Calculated properties

crystal; symmetry; case; method; remark; energy relative to the P31c structure [meV/atom]
beta-Si3N4; -; starting from the P63 structure; SCAN; doubtful: it includes the strain energy of another functional's geometry; -3.22
beta-Ge3N4; P63/m; -; PET-OMat-S (machine-learned potential); -; 4.60